First-principles data

r2SCAN meta-GGA run on barium platinum arsenide (Ba2Pt8As) (Cm), K substituting for Ba (KBa), 1/6 substitution finished: lattice constant a = 5.588 Å, lattice constant b = 18.23 Å, lattice constant c = 4.251 Å, mean distance from the doped site to its 17 nearest neighbours = 3.386 Å, change in volume per atom = -0.702 %
DFT (PBEsol) run on Si2GeSn (Imm2) finished: lattice constant a = 4.064 Å, lattice constant b = 13.39 Å, lattice constant c = 7.047 Å
r2SCAN meta-GGA run on In8P3As2Sb3 (Cm), C substituting for P (CP) (site 1 of 3), 1/9 substitution finished: lattice constant a = 7.498 Å, lattice constant b = 4.335 Å, lattice constant c = 28.95 Å, mean distance from the doped site to its 4 nearest neighbours = 2.264 Å, change in volume per atom = -1.937 %
r2SCAN meta-GGA run on anosovite-type Ta3N5, Sn substituting for Ta (SnTa) (site 2 of 2), Sn doping level: 8.33% finished: lattice constant a = 3.878 Å, lattice constant b = 10.33 Å, lattice constant c = 10.32 Å, mean distance from the doped site to its 6 nearest neighbours = 2.161 Å, change in volume per atom = 1.033 %
r2SCAN meta-GGA run on Ag5Cu3 (P4/mmm), Au substituting for Ag (site 2 of 3), 1 in 20 finished: lattice constant a = 2.876 Å, lattice constant c = 14.63 Å, mean distance from the doped site to its 13 nearest neighbours = 2.848 Å, change in volume per atom = 0.091 %
r2SCAN meta-GGA run on Al6N2P3As (Cm), Ga substituting for Al (site 6 of 6), 1 in 18 finished: lattice constant a = 13.58 Å, lattice constant b = 3.626 Å, lattice constant c = 8.492 Å, mean distance from the doped site to its nearest neighbour = 1.999 Å, change in volume per atom = 0.077 %
r2SCAN+D3(BJ) run on In2SeS (P2/m), I substituting for S (IS), 1/8 substitution (remark: doubtful: a label or description may not fit the structure that was computed) finished: lattice constant a = 4.363 Å, lattice constant b = 4.093 Å, lattice constant c = 11.21 Å
r2SCAN meta-GGA run on Ca-Zn-Ga compound Ca3Zn2Ga9 (C2/m), Ba substituting for Ca (BaCa) (12-fold site), 1/6 substitution finished: lattice constant a = 13.61 Å, lattice constant b = 9.869 Å, lattice constant c = 4.321 Å, mean distance from the doped site to its 12 nearest neighbours = 3.314 Å, change in volume per atom = 3.243 %